| Crystal | Symmetry | Functional | Volume [Å³/atom] |
|---|---|---|---|
| tetragonal W$_{4}$SiB | P4/mcc, tetragonal | r²SCAN | 13.3 |
| hexagonal YAu$_{4}$Sn | P6/mmm, hexagonal | r²SCAN | 20.7 |
| tetragonal Zr$_{2}$CoPt$_{3}$Si$_{4}$ | P$\bar{4}$m2, tetragonal | r²SCAN | 15.5 |
| ScZrPd2Sn2 | R3m | r²SCAN | 21.5 |
| monoclinic Rb$_{2}$BiCu$_{3}$F$_{12}$ | C2/m, monoclinic | r2SCAN+U | 15.1 |
| monoclinic Cu$_{2}$CdI$_{2}$Br$_{2}$ | P2, monoclinic | r2SCAN+rVV10 | 29.4 |
| Sr2CdO2Cl2 | C2/m | r²SCAN | 21.7 |
| V3Mo2Pd | P4/mmm | r²SCAN | 14.4 |
| tetragonal BiSc$_{4}$Te$_{3}$ | I4/mmm, tetragonal | r2SCAN+rVV10 | 25.6 |
| orthorhombic GdYPt$_{2}$Ga$_{4}$ | Amm2, orthorhombic | r²SCAN | 18.5 |
| Mn2TeS6 | C2/m | r2SCAN+rVV10 | 20.7 |
| TiZnCu2S4 | I-42m, #121 | r²SCAN | 18.8 |
| K3Sc2RhO6 | C2/m | r²SCAN | 13.2 |
| RhSr5Cl5 | C2/m, #12 | r2SCAN+rVV10 | 32.0 |
| tetragonal Sr$_{4}$AgZn$_{2}$ | I4/mmm, tetragonal | r²SCAN | 33.9 |
| monoclinic Ca$_{3}$Pt$_{2}$Zn$_{4}$ | C2/m, monoclinic | r²SCAN | 20.8 |
| cubic cesium zirconium iodide | - | r2SCAN+rVV10 | 43.4 |
| Ni3IrGa | P21/c | r²SCAN | 11.9 |
| monoclinic RbKSnO$_{3}$ | C2/c, monoclinic | r²SCAN | 18.7 |
| monoclinic KSr$_{2}$SbCl$_{8}$ | P2/m, monoclinic | r2SCAN+rVV10 | 31.2 |
| LaAu6In | Pmm2 | r²SCAN | 21.0 |
| TlHIF7 | P-1 | r²SCAN | 15.2 |
| orthorhombic ZnNiCoO(PO$_{4}$)$_{2}$ | Pnma, orthorhombic | r2SCAN+U | 11.2 |
| Na2(NH3)3BC3N3 | Cmc21 | r2SCAN+rVV10 | 11.0 |